compound; symmetry; case; theory; remark; electron band mass [m0]
MgGaAlS₃Se; Cc; -; r2SCAN; -; 0.25
Li₂SrGeSe₄; I4̄2m; at p = 1.5 GPa; LDA; -; 0.33
carbon oxysulfide; R3m; (101̄0)-plane biaxial strain: +2%; r2SCAN+rVV10; -; 1.62
MgCu₂SiSe₄; Pmn2₁; (010)-plane biaxial strain: +4.5%; PBEsol; -; 0.10
In₄Al₂P₃As₃; P3m1; -; PBEsol; -; 0.06
MgHgGe₂P₄; I4̄; uniaxially strained by +2.4% along [001]; TM; -; 0.13
InGa₄AlP₆; Pmm2; uniaxially strained by +1% along [001]; HSE06; -; 0.38
Pb₃CdSe₂Te₂; R3̄m; (112̄0)-plane biaxial strain: +0.75%; r2SCAN; -; 0.17
C2N2Te3; Pnma; +3.6% biaxial strain in the (100) plane, other dimensions held; rVV10; -; 0.67
lithium orthovanadate; P2/c; constrained to the Li₃NbO₄ lattice; SOGGA11; doubtful; 4.32
Cd₄SeSPo₂; Aem2; -; r2SCAN; doubtful: the gap is so narrow that the bands may be inverted; 0.04
Bi3SbO2S4; Cm; at 6 GPa; LDA; -; 0.25
SnSiN₂; Ima2; -; PBEsol; -; 0.31
SrSbVO₅; P1̄; -; r2SCAN; -; 2.51
CS2; Pbcn; -; HISS; doubtful; 1.45
CdHgZn3Se5; Imm2; +3% biaxial strain in the (001) plane; mBJ; -; 0.17
C₈H₉NOS; P1̄; -; r2SCAN+D3(BJ); doubtful; 3.44
In₆Al₃GaP₁₀; Pm; (100)-plane biaxial strain: -4.5%; HSE06; -; 0.37
AuRhGeS₄; Imma; -; PBEsol; -; 0.33
NaO₂Cl; C2/c; -; v2-sregTM; -; 1.03
CuCdGaS₃; Cm; P1 atomic arrangement with 57% mixed pairs; AM05; -; 0.12
gadolinium niobate; I4₁/a; -; PBEsol; doubtful; 6.06
Bi2WO6; Aea2; -3% biaxial strain in the (001) plane; HSE06; -; 1.18
Cu4Cl2IBr; I-4; -; GFN1-xTB (tight binding); -; 0.31
C₂₂H₁₀Cl₄N₂; P1̄; at p = 1.5 GPa; BEEF-vdW; -; 2.29
Mg₃In₂O₆; R3m; -; HSE06; -; 0.36
Li₂AlGaTe₄; Pc; -; GAM; -; 0.30
Rb₂K₂CdBi₂; R3̄m; (101̄0)-plane biaxial strain: -1%; PBEsol; -; 0.17
SnSi₃O₆; R3̄; -; r2SCAN+rVV10; doubtful; 1.97
Ca₄Sn₂S₃O₅; Pm; (001)-plane biaxial strain: +1%; r2SCAN; -; 0.35
MgCdZnS3; P63mc; -; PBEsol; -; 0.17
Na3Ag3As2; R-3m; -; r2SCAN; -; 0.20